Calculations on Ge1 Mn1 Ni1 Sn1 (F-43m) with GGA-PBE yield a volume of 17 Å³/atom.
Calculations on Cd5 Pb1 S3 Se3 (Cm) with LDA yield a volume of 27 Å³/atom.